- Y₅Ir₂(001) surface in C2/c, 10.6 Å thick film: GGA-PBEsol surface energy 1.31 J/m²
- Au3Ag4 in Immm, (010) surface, 8.2 Å film: MACE-MPA-0 (machine-learned potential) surface energy 0.83 J/m²
- CaZrO3 in Cmcm, (010) surface, 10.3 Å film: SevenNet-l3i5 (machine-learned potential) surface energy 1.35 J/m²
- fergusonite YTaO₄(110) surface in C2/c, 14.2 Å thick film: r²SCAN surface energy 1.24 J/m²
- wurtzite AlAs(112̄0) surface in P6₃mc, 6.0 Å thick film: rSCAN (remark: doubtful: it includes the strain energy of another functional's geometry) surface energy 0.82 J/m²
- SrPtAs(112̄0) surface in P6̄m2, 4.3 Å thick film: r²SCAN surface energy 0.85 J/m²
- Ti(101̄1) surface in P6/mmm, 6.8 Å thick film: r²SCAN surface energy 2.21 J/m² [measured: Ti (phase not stated): mean surface energy = 1.7 J/m² (high temperature, printed temperature unit doubtful)]
- MnPd₂In(110) surface in Fm3̄m, 8.9 Å thick film: GGA-PBEsol surface energy 1.33 J/m²
- YScIrZn in F-43m, (110) surface, 4.7 Å film: r2SCAN+SOC (remark: doubtful: it includes the strain energy of another functional's geometry) surface energy 1.11 J/m²
- TaWSi4 in P4/mmm, (110) surface, 9.1 Å film: GGA-PBEsol surface energy 2.53 J/m²
- Ba4Mg3 in I4/mmm, (101) surface, 4.2 Å film: GGA-PBEsol surface energy 0.52 J/m²
- BaZnGe(112̄0) surface in P6₃/mmc, 8.8 Å thick film: PET-OMAD-S (machine-learned potential) surface energy 0.74 J/m²
- Ti6NO2 in P-31m, (11-20) surface, 7.7 Å film: PBEsol+U (remark: doubtful: it includes the strain energy of another functional's geometry) surface energy 2.78 J/m²
- Ga₄NAs₂Sb(100) surface in I4̄2m, 5.5 Å thick film: r²SCAN surface energy 0.94 J/m²
- Mn₂Ga₂Ge(101̄0) surface in P3̄m1, 3.5 Å thick film: r²SCAN surface energy 1.22 J/m²
- Ir2CuZn in P4mm, (110) surface, 5.7 Å film: BEEF-vdW (remark: doubtful: it includes the strain energy of another functional's geometry) surface energy 2.12 J/m²